Simulation summary

Formula; Symmetry; Case; Method; Remark; Average electron effective mass [m0]
tetragonal GaNaTe2; I4/mcm; on the lattice of NaInTe2; PBEsol; doubtful: the gap is so narrow that the bands may be inverted; 0.24